Simulation summary

cubic double perovskite barium yttrium niobate, biaxial ε∥ = +1.5%, (110) plane
functional: GGA-PBE
remark: doubtful
static relative permittivity: 123.2
experimental value: unstrained Ba2YNbO6 (Fm-3m): static permittivity 29 (ceramic, 300 K, at 4.9 GHz)

Al5InSb6 [P31m]
functional: r²SCAN
remark: doubtful
static relative permittivity: 12.0

Al₃PAs₂ [P3m1], +1.5% biaxial strain in (0001), no Poisson relaxation
functional: GGA-PBEsol
static relative permittivity: 11.5

common salt [Fm3̄m], in the NaBr lattice
functional: GGA-PBE
remark: doubtful
static relative permittivity: 10.8
experimental value: unstrained NaCl (rock salt, Fm-3m): static permittivity 6.2 (298 K)

SnCa₆O₈ [Fm3̄m]
functional: GGA-PBEsol
static relative permittivity: 12.1

cubic sodium tetrathiophosphate
functional: GGA-PBEsol
static relative permittivity: 11.3

rubidium chloride [Fm3̄m], in the KCl lattice
functional: GGA-PBEsol
static relative permittivity: 4.4
experimental value: unstrained RbCl (NaCl structure, Fm-3m): static permittivity 4.9 (300 K, 500 Hz to 20 MHz)

MgZnO2 [P-4m2], +2% biaxial strain in the (001) plane
functional: GGA-PBE
static relative permittivity: 7.9